Computed values

We ran GGA-PBE on a (110)-oriented film of AlCu (thickness ~8 Å, Ir replacing the outermost Al atoms) and found that its E_vac − EF is 4.93 eV. When Na-site Hf (Hf_Na) in BaNaP₆ (Cm, monoclinic) (substituted fraction x = 1/4) is calculated with GGA-PBE, the density of states N(E) averaged over approximately EF ± 0.4 eV is 0.170 states/eV per atom. When Al substituting for Si (next to 6 Ni, 1 Pt and 6 Si) in PtNi3Si4 (R3) (12.5% Al) is calculated with GGA-PBE, the density of states N(E) averaged over approximately EF ± 0.4 eV is 0.359 states/eV per atom. We ran PET-MAD-S 1.6 (machine-learned potential) on the HfTiN₂ (110) surface (P4/mmm, tetragonal) (8.8 Å thin film) and found that its γ_surf is 1.33 J m⁻². When the PbGeSSe (100) surface (Pmn2₁, orthorhombic) (6.0 Å thin film) is calculated with GGA-PBEsol, the mean nearest-neighbour distance is 2.540 Å, the distance between the top and bottom atomic planes of the slab is 3.993 Å and the shortest interatomic distance is 2.227 Å. We ran PET-OMat-S (machine-learned potential) on LiCo₃Fe₃Si₃Ge (R3m, rhombohedral) and found that its volume per atom is 11.8 A^3/atom. We ran r²SCAN on SnPbS₂ (P4/mmm, tetragonal) (remark: doubtful: the cell and its end members may not have kept one structure) and found that its mixing enthalpy with respect to Fm3̄m PbS and Fm3̄m SnS is 8.079 meV atom⁻¹. When the In₂AlSb₃ (100) surface (I4̄m2, tetragonal) (9.2 Å thin film) is calculated with HSE06@PBE, the calculated direct band gap is 1.361 eV.